Computed values

## orthorhombic Fe₂NdSiC (Cmcm)
r2SCAN results
volumetric mass density: 6.80 g cm⁻³
DOS at the Fermi level: 0.405 per eV per atom

## D8m W₅Si₃
r2SCAN results
volumetric mass density: 14.60 g cm⁻³
formation energy ΔEcp relative to the most competing phases: 21 meV per atom
cohesive energy: 6.89 eV atom⁻¹
DOS at the Fermi level: 0.46 per eV per atom
measured: density 14.56 g/cm³ (W5Si3-type, D8m, X-ray)

## cubic SnCu₄Nb (F4̄3m), without spin polarization
r2SCAN results
volumetric mass density: 9.17 g cm⁻³
cohesive energy: 4.05 eV atom⁻¹
DOS at the Fermi level: 1.056 per eV per atom

## Y6RuO12 (R-3)
r2SCAN results
volumetric mass density: 5.38 g cm⁻³
formation energy ΔEcp relative to the most competing phases: 15 meV per atom
cohesive energy: 6.70 eV atom⁻¹

## orthorhombic PtLaSr (Pnma)
r2SCAN results
volumetric mass density: 7.70 g cm⁻³
formation energy ΔEcp relative to the most competing phases: 54 meV per atom
cohesive energy: 4.60 eV atom⁻¹
DOS at the Fermi level: 0.84 per eV per atom

## LiCd2InS4 (Cm)
r2SCAN+rVV10 results
volumetric mass density: 4.14 g cm⁻³
formation energy ΔEcp relative to the most competing phases: 21 meV per atom
cohesive energy: 3.33 eV atom⁻¹

## orthorhombic InBiO₄ (Cmmm)
r2SCAN+rVV10 results
volumetric mass density: 8.11 g cm⁻³
formation energy ΔEcp relative to the most competing phases: 22 meV per atom
cohesive energy: 4.13 eV atom⁻¹

## tetragonal ordered CuIn₀.₅Al₀.₅Se₂ (I4̄)
r2SCAN+rVV10 results
volumetric mass density: 5.34 g cm⁻³
formation energy ΔEcp relative to the most competing phases: 4 meV per atom
cohesive energy: 3.82 eV atom⁻¹

## hexagonal AgYbGe (P6̄2m)
r2SCAN results
volumetric mass density: 9.49 g cm⁻³
formation energy ΔEcp relative to the most competing phases: -18 meV per atom
cohesive energy: 3.49 eV atom⁻¹
DOS at the Fermi level: 1.73 per eV per atom
measured: density 9.801 g/cm³ (ZrNiAl type, 298 K, from lattice constants)

## BaTa4O6 (P4/mmm)
HSE06 results
volumetric mass density: 11.15 g cm⁻³
formation energy ΔEcp relative to the most competing phases: 33 meV per atom

## monoclinic HfIn₂S₃ (P2₁/m)
r2SCAN+rVV10 results
volumetric mass density: 5.76 g cm⁻³
formation energy ΔEcp relative to the most competing phases: 32 meV per atom
cohesive energy: 4.64 eV atom⁻¹
DOS at the Fermi level: 0.02 per eV per atom

## tetragonal Cu₂MgY₂ (P4/mbm)
r2SCAN results
volumetric mass density: 5.07 g cm⁻³
formation energy ΔEcp relative to the most competing phases: -12 meV per atom
cohesive energy: 3.79 eV atom⁻¹
DOS at the Fermi level: 1.08 per eV per atom

## hexagonal Zn₂Mg₃Ac (P6/mmm)
r2SCAN results
volumetric mass density: 5.05 g cm⁻³
formation energy ΔEcp relative to the most competing phases: 13 meV per atom
cohesive energy: 2.13 eV atom⁻¹
DOS at the Fermi level: 0.43 per eV per atom

## ErCuW2O8 (P2/c)
r2SCAN results
volumetric mass density: 8.37 g cm⁻³
formation energy ΔEcp relative to the most competing phases: 8 meV per atom

## monoclinic Bi₂PbTeSe₃ (P2₁/m)
r2SCAN+rVV10 results
volumetric mass density: 7.29 g cm⁻³
formation energy ΔEcp relative to the most competing phases: 85 meV per atom
cohesive energy: 3.07 eV atom⁻¹

## Sc3In5 (Cmmm)
r2SCAN results
volumetric mass density: 6.54 g cm⁻³
formation energy ΔEcp relative to the most competing phases: 22 meV per atom
cohesive energy: 3.48 eV atom⁻¹
DOS at the Fermi level: 0.45 per eV per atom

## triclinic In₈ZnBi₈Sr₇Ba₈O₄₈ (P1)
B3LYP results
volumetric mass density: 7.08 g cm⁻³

## monoclinic MgAg₂GeO₄ (Pc)
r2SCAN results
volumetric mass density: 5.66 g cm⁻³
formation energy ΔEcp relative to the most competing phases: 41 meV per atom
cohesive energy: 4.30 eV atom⁻¹

## cubic Hf₃MgN₄ (Pm3̄m)
r2SCAN results
volumetric mass density: 11.36 g cm⁻³
formation energy ΔEcp relative to the most competing phases: -15 meV per atom
cohesive energy: 6.87 eV atom⁻¹
DOS at the Fermi level: 0.14 per eV per atom

## hexagonal Al₃Hf₄ (P6/mmm)
r2SCAN results
volumetric mass density: 9.90 g cm⁻³
formation energy ΔEcp relative to the most competing phases: -44 meV per atom
cohesive energy: 5.62 eV atom⁻¹
DOS at the Fermi level: 0.33 per eV per atom
measured: density 9.844 g/cm³ (X-ray)

## Sr2SmSbO6 (P21/c)
r2SCAN results
volumetric mass density: 6.21 g cm⁻³
formation energy ΔEcp relative to the most competing phases: -42 meV per atom
measured: Sr2SmSbO6 (tetragonal): density 6.26 g/cm³

## tetragonal ordered Mg₀.₅Cd₀.₅Te (P4̄m2)
r2SCAN+rVV10 results
volumetric mass density: 4.79 g cm⁻³
formation energy ΔEcp relative to the most competing phases: 3 meV per atom
cohesive energy: 2.79 eV atom⁻¹

## tetragonal TiScSb (P4/nmm)
r2SCAN results
volumetric mass density: 5.66 g cm⁻³
formation energy ΔEcp relative to the most competing phases: -17 meV per atom
cohesive energy: 4.57 eV atom⁻¹
DOS at the Fermi level: 0.73 per eV per atom

## Ca8La8Co7Nb8VO48 (P1)
r2SCAN+U results
volumetric mass density: 5.69 g cm⁻³
formation energy ΔEcp relative to the most competing phases: 15 meV per atom